Q: What does LAK give for B2 Os1 Ta2 (space group P4/mnc, #128) (r²SCAN geometry)?
A: The a-axis ρ₀λ figure of merit in the constant-mean-free-path approximation is 19.0 ×10⁻¹⁶ Ω m², the c-axis ρ₀λ figure of merit in the constant-mean-free-path approximation is 16.0 ×10⁻¹⁶ Ω m² and the ρ×λ figure of merit (constant mean free path, from the isotropic average of the conductivity tensor) is 17.9 ×10⁻¹⁶ Ω m².

Q: What does LAK give for Al3 Ni5 (space group Cmmm, #65) (r2SCAN-relaxed structure, c < a < b)?
A: The a-axis ρ₀λ figure of merit in the constant-mean-free-path approximation is 10.2 ×10⁻¹⁶ Ω m², the (ρ₀λ)_b, constant mean free path is 20.2 ×10⁻¹⁶ Ω m², the c-axis ρ₀λ figure of merit in the constant-mean-free-path approximation is 11.4 ×10⁻¹⁶ Ω m² and the ρ×λ figure of merit (constant mean free path, from the isotropic average of the conductivity tensor) is 12.8 ×10⁻¹⁶ Ω m².